First-principles data

We ran HSE06 on Pd_Hf in monoclinic hafnium oxide (total spin moment of 1 μB in the -1 charge state and 0 μB in the -2 charge state, with a metastable structure in the -2 charge state) (remark: a lower electronic state was found; such values missed their lab check) and found that its emission width at 0 K (electron capture at charge -1) is 0.53 eV.
When the (H_i–H_i) defect complex in 4H-silicon carbide (P63mc) (total magnetic moment 1 μB for q = -1 and 0 μB for q = -2) is calculated with HSE06 (remark: one charge is never the lowest (negative U); the pair isn't bound at some charges; such values missed their lab check), the emission width at 0 K (electron capture at charge -1) is 0.56 eV.
We ran DD-r2SCAN on B_Si in beta-silicon nitride (total magnetic moment 1 μB for q = 0 and 0 μB for q = -1) (remark: such values missed their lab check) and found that its emission width at 0 K (electron capture at charge 0) is 0.71 eV.